Simulation summary

## ordered SnS1.5Se0.5 (No. 11), nanosheet, 1L
rev-vdW-DF2 results
electron affinity χ: 5.5 eV

## Bi3SbSeTe5 (No. 8), nanosheet, thickness of 3 layers
r2SCAN+D3(BJ) results
orientationally averaged effective hole mass (harmonic average): 0.303 mₑ

## IrBr3 (No. 12), nanosheet, 1L
HSE06@PBE results
electron affinity χ: 3.5 eV

## Fe3Ge (No. 221), Va_{Ge}[0] defect, supercell size: 32 atoms, chemical potential limit: Fe-rich
PET-OMat-S (machine-learned potential) results
E_form: 1.8 eV

## BeZn2SSe2 (No. 156), (11-20) face, 7.6 Å slab
r2SCAN+D4 results
electron affinity χ: 3.1 eV

## SnGeSe2 (Pmn21), neutral Sn vacancy, 32-atom cell
rev-vdW-DF2 results
theoretical widest band gap in the vicinity of the Fermi level: 0.328 eV
theoretical electronic gap between occupied and empty levels: 0.000 eV

## GeS (No. 160), Cu_{i}[0] defect, supercell size: 32 atoms, chemical potential limit: S-rich
optB88-vdW results
remark: doubtful: it includes the strain energy of another functional's geometry
E_form: 2.4 eV

## Au2In3Sn (R-3m)
vdW-DF-C09 results
density of states within about 0.4 eV of the Fermi energy: 0.329 states/eV per atom

## MnO (No. 166)
DFT (r2SCAN) results
cell length a: 3.152 Å
unit-cell edge length c: 7.499 Å
experiment: a = 4.45 Å (NaCl type, rhombohedrally distorted)

## YLaSiGeO7 (P1)
DFT (r2SCAN) results
electron effective mass: 0.51 mₑ

## TaN (No. 189), (10-10) face, 16.5 Å slab
DFT-PBEsol results
average nearest-neighbor distance ⟨dNN⟩: 2.075 Å
film thickness t from the outermost nuclear positions: 14.60 Å
shortest interatomic distance d_min: 2.036 Å

## ordered ZnS0.6Se0.4 (No. 160)
DFT-PBE results
remark: doubtful: it includes the strain energy of another functional's geometry
formation energy: -0.7 eV/atom

## Y3ScCu4 (No. 229), Va_{Y}[0] defect, 32-atom supercell
DFT (r2SCAN) results
density of states within about 0.4 eV of the Fermi energy: 0.682 states/eV per atom

## Sc2InGaN4 (Pmm2)
mBJ results
remark: doubtful
orientationally averaged effective hole mass (harmonic average): 0.658 mₑ

## SrPd2Ge2 (I4/mmm), (100) surface, 6.5 Å film
DFT-PBEsol results
surface energy: 1.0 J m-2

## cubic Mn3Ga (No. 225), (110) face, 4.0 Å slab
DFT (r2SCAN) results
remark: not the ground state; doubtful
vacuum work function: 4.8 eV